First-principles data

According to PBE, Ti2CS (space group P63/mmc) has a N(E) within ~0.2 eV of E_F of 0.243 states/eV per atom.

According to PBEsol, GaAl4N5 (space group R3m, rhombohedral) has a calculated E_g (direct) of 3.125 eV.

According to WC, FePbGeTaO6 (space group F-43m, cubic) has a formation energy from the elements of -1.74 eV per atom.

At the PBEsol level, FeNiB2 (space group P21/m) (+1.5% uniaxial strain along [100]) shows an a of 3.980 angstrom, a lattice parameter b of 3.008 angstrom, a unit-cell parameter c of 5.157 angstrom, a density of 7.328 g cm⁻³, an average nearest-neighbor distance of 1.944 angstrom and a smallest first-neighbour distance of iron of 2.069 angstrom.

According to MACE-MPA-0 (machine-learned potential), TaNbN2 (space group C2/m) (-1.5% biaxial strain in the (001) plane) has a mean atomic volume of 10.6 A^3/atom.

According to GFN1-xTB (tight binding), Ga4InP4As (space group R3m) has a lowest q = 0 optical phonon frequency ν_opt (minus sign if imaginary) of 41.29 cm^-1.

According to r²SCAN+SOC, ThSbSe (space group P4/nmm, tetragonal) has a calculated E_g of 0.00 eV.

At the PBE+D3 level, InTe (indium monotelluride) (space group C2/m, monoclinic) (using the InSe cell parameters) (remark: doubtful: it relaxed to a cell whose proportions differ from the given one's by over 8%) shows a Hill-averaged shear modulus G_H of 16.15 GPa, a modulus of elasticity (Hill average) of 43.55 GPa and a Hill-averaged Poisson ratio of 0.348.

According to optB88-vdW, WHfS2Se2 (space group Pm, monoclinic) (using the WMoS2Se2 cell parameters) has a calculated E_g of 0.00 eV.

According to PBE, NaTiS2 (sodium titanium disulfide) (space group R-3m, rhombohedral) has a N(E) within ~0.2 eV of E_F of 0.605 states/eV per atom and a mean Fermi speed of 3.156 10⁵ m/s.

According to HSE06, HfTiO4 (hafnium titanate) (space group Cm, monoclinic) has a calculated E_g (direct) of 4.842 eV.

According to PET-MAD-S 1.6+D3(BJ) (machine-learned potential), TiSi3C4 (space group P3m1, trigonal) (under biaxial strain of -0.8% in the (0001) plane) has an E(ε) − E(0) of 2.260 meV/atom and a mean in-plane stress (negative in compression) of -4.231 GPa.

At the PBE level, a sheet of Mn2P2S3Te3 (+4% biaxial strain in its plane) (remark: doubtful) shows a WF of 5.02 eV.

At the PBE level, Mg3ZnS4 (space group P-6m2, hexagonal) shows a mean atomic volume of 21.6 A^3/atom.

According to MACE-MPA-0 (machine-learned potential), defect chalcopyrite CdAl2Te4 (-1% axial strain in the [100] direction) has a mean atomic volume of 34.0 A^3/atom.

According to PBEsol, Pb2GaNbO6 (space group P4/mmm, tetragonal) (remark: doubtful) has a CBM effective mass of 0.41 mₑ.

At the PBE level, SnSi5Ge6 (space group C2, monoclinic) shows a formation energy from the elements of 0.07 eV per atom.

According to GLLB-SC, HfZr3O8 (space group Pmm2) (-2.4% uniaxial strain along [010]) has a CBM effective mass of 1.10 mₑ.

At the PBEsol level, a nanosheet of GaSe (gallium(II) selenide) shows an IP of 5.88 eV.

At the PBEsol level, a nanosheet of TaAsCl (uniaxial Δa/a_0 = +0.8%, with a the shortest lattice vector) (remark: doubtful: the cells may differ in a second way, such as a distortion that only some of them made, so their differences needn't come from the stated change) shows a lowest q = 0 optical phonon frequency ν_opt (minus sign if imaginary) of 95.56 cm^-1.

According to PBEsol, cubic perovskite BaCrO3 (remark: not the ground state) has a C44 of 133.8 GPa, a maximum spin magnetic moment on a single atom of 1.854 μB, a Hill-averaged Poisson ratio of 0.292, a polycrystalline longitudinal sound velocity of 6.672 km/s, a transverse elastic wave velocity in the polycrystal of 3.614 km/s and a Debye characteristic temperature from elastic data of 528.5 K.

According to r2SCAN, ZrGeO4 (zirconium germanate) (space group P-42_1m, tetragonal) has a hole effective mass (harmonic mean over directions) of 1.974 mₑ.

At the PBEsol level, Nb2C (niobium subcarbide) (space group P-3m1, trigonal) (under biaxial strain of +1% in the (0001) plane) (remark: without LO-TO splitting) shows a maximum zone-center phonon frequency (no LO-TO splitting) of 619 cm^-1.

According to PBEsol, a nanosheet of Mn2VSbTe5 (biaxial in-plane strain ε = +2%) has a magnetic moment per atom of 1.28 μB per atom.

According to PBEsol, SrZrPt4 (space group F-43m, cubic) (under biaxial strain of +1.5% in the (110) plane) has a mean atomic volume of 18.4 A^3/atom.

According to LDA, CuSn5O6 (space group P4mm, tetragonal) (under biaxial strain of -2.4% in the (001) plane) has a N(E) within ~0.4 eV of E_F of 0.139 states/eV per atom, an E(ε) − E(0) of 12.39 meV/atom and a mean in-plane stress (negative in compression) of -5.409 GPa.

According to mBJ, ScBiAl2O6 (space group R3, rhombohedral) (+0.8% axial strain in the [0001] direction) has a CBM effective mass of 0.77 mₑ.

According to optB86b-vdW, CoPt2Ni (space group Cmmm) (+1.5% biaxial strain in the (100) plane) (remark: not the ground state) has a magnetic moment per atom of 0.00 μB per atom.

At the r2SCAN level, chalcopyrite CdGeAs2 (space group I-42d) shows a melting temperature of 950.9 K. When it is measured, the melting point is 938 K (chalcopyrite).

According to PBE, Fe2SiSn2 (space group Cmce, orthorhombic) has a maximum spin magnetic moment on a single atom of 1.960 μB.

According to r²SCAN+rVV10, Mn3Fe3Ge2 (space group R-3m, rhombohedral) has a N(E) within ~0.2 eV of E_F of 0.629 states/eV per atom, a spin polarisation near the Fermi level of -11.20 % and a maximum spin magnetic moment on a single atom of 3.004 μB.

At the r2SCAN level, SnGe3O8 (space group P2, monoclinic) (-2% axial strain in the [001] direction) (remark: doubtful) shows a hole effective mass (harmonic mean over directions) of 3.377 mₑ.